inward diffusion of O at the Ru(10-11) surface, the most weakly bound atom of an adsorbed layer of 4.5 O atoms/nm² (3 per cell), with the others left on the surface, from its most stable site up to 2.15 Å deep to that 2.15 to 4.3 Å deep
functional: rev-vdW-DF2 + harmonic transition-state theory
remark: not checked against measurements
log10 of the rate constant in s⁻¹ (200 °C): -14.8
log10 of the rate constant in s⁻¹ (300 °C): -9.9
log10 of the rate constant in s⁻¹ (400 °C): -6.5

outward migration of oxygen at the Si/Ti-terminated (0001) surface of Ti5Si3, the most weakly bound atom of an adsorbed layer of 4.2 O atoms/nm² (2 per cell), with the others left on the surface, from its most stable site 2.15 to 4.3 Å deep to that up to 2.15 Å deep
functional: rev-vdW-DF2 + harmonic transition-state theory
remark: not checked against measurements; run without spin, though it may be magnetic
log10 of the rate constant in s⁻¹ (200 °C): -19.2
log10 of the rate constant in s⁻¹ (300 °C): -13.6
log10 of the rate constant in s⁻¹ (400 °C): -9.7